compound & space group & case & functional & remark & E − E(Pca21) [meV/atom] \\
\hline
anatase-type ZrO$_{2}$ & I4$_{1}$/amd & - & WC & doubtful: it includes the strain energy of another functional's geometry & 37.49 \\
BeSiN$_{2}$ & P3m1 & - & PBEsol & - & 54.22 \\
CoAsS & Pmn21 & started as Pmn21 & r2SCAN & - & -6.01 \\